Calculated properties

[DFT-r2SCAN] threefold-coordinated Si with two C and one O neighbours near the SiO2/3C-SiC(001) interface, 0.8 Å into the 3C-SiC from interface 1, Fermi level at the VBM of 3C-SiC, against H2 molecules (remark: one site in one model; not checked against measurements): E_f from the H-passivated site, q = +1 = -0.18 eV, E_f from the H-passivated site, q = 0 = 1.12 eV, E_f from the H-passivated site, q = -1 = 3.42 eV